DFT results

## AgZn2InS4 (space group #121)
PET-MAD-S 1.6 (machine-learned potential) results
formation energy: -0.79 eV/atom

## YNi3Cu2 (space group #191)
MACE-MPA-0 (machine-learned potential) results
formation energy: -0.28 eV/atom